DFT results

| crystal | symmetry | system | method | remark | ballistic quantum conductance at ΔE_F = -0.2 eV [G₀] | ballistic quantum conductance at ΔE_F = -0.1 eV [G₀] | ballistic quantum conductance at ΔE_F = +0.1 eV [G₀] | ballistic quantum conductance at ΔE_F = +0.2 eV [G₀] |
|---|---|---|---|---|---|---|---|---|
| cubic Co | Fm-3m | free-standing 0.56 nm diameter [111] nanowire, 14 atoms per repeat, 300 K, current along the wire | GGA-PBEsol | not checked against measurements; a lower magnetic state may have been missed; very sensitive to the Fermi level | 2.22 | 1.03 | 3.32 | 3.88 |